Calculated properties

## 1T-HfS2 (P-3m1), +3% uniaxial strain along [1-100]
r2SCAN+D3(BJ) results
lattice parameter a: 3.697 Å
lattice constant c: 5.830 Å
density: 5.941 g cm⁻³
mean nearest-neighbour distance: 2.535 Å
distance from sulfur to the closest atom in its first coordination shell: 2.535 Å
largest S–ligand distance in the first coordination shell: 2.563 Å
expt.: unstrained HfS2 (CdI2 type, P-3m1): a = 3.635 Å; unstrained HfS2 (hexagonal, P-3m1): density = 6.03 g/cm³ (theoretical density)

## MgCd₂ZnSO₃ (Pm), +1.6% uniaxial strain along [010]
hybrid DFT (HSE06) results
remark: without LO-TO splitting
ω_max(Γ): 527 1/cm

## LaCoPoO₆ (P312), +4.5% biaxial strain in the (0001) plane
DFT-PBEsol results
remark: doubtful
total (electronic + ionic) dielectric constant: 23.6

## Bi2S2Te (C2/m)
LDA (VWN) results
theoretical band gap: 1.01 eV

## potassium metagallate (P6₃/mmc)
SevenNet-l3i5 (machine-learned potential) results
remark: without LO-TO splitting
ω_max(Γ): 539 1/cm

## FeCu4S4 (I-42m), +3% uniaxial strain along [001], other dimensions held
DFT-PBEsol results
density of states N(E) averaged over approximately EF ± 0.2 eV: 0.350 states/eV per atom
spin polarisation near the Fermi level: 90.69 %
maximum local spin moment: 2.941 Bohr magnetons
strain energy per atom: 5.538 meV atom⁻¹
uniaxial stress (tension positive): 3.566 GPa

## B₄P₂AsSb (Pmm2), at 5 GPa
LMBJ results
theoretical smallest direct gap: 1.241 eV

## CsRb₂TaTe₄ (I-42m)
r2SCANh results
theoretical smallest direct gap: 2.143 eV

## AgCuIn₂Te₄ (I-42m)
B3LYP results
theoretical band gap: 0.92 eV

## In₅Al₂As₄P₃ (R3m), +6.75% shear strain between [1-100] and [0001]
PET-MAD-S 1.6 (machine-learned potential) results
remark: without LO-TO splitting
ω_max(Γ): 429 1/cm

## HfZrPtSe₆ (Cm)
DD-RSH-CAM results
theoretical band gap: 1.22 eV

## Cd₂Ga₂O₅ (R3m)
MACE-MPA-0 (machine-learned potential) results
C44: 22.93 GPa
Poisson's ratio (Hill): 0.415
polycrystalline longitudinal elastic wave velocity vl: 5.037 km s⁻¹
aggregate shear-wave velocity VS: 1.916 km s⁻¹
elastic Debye temperature θD: 274.3 K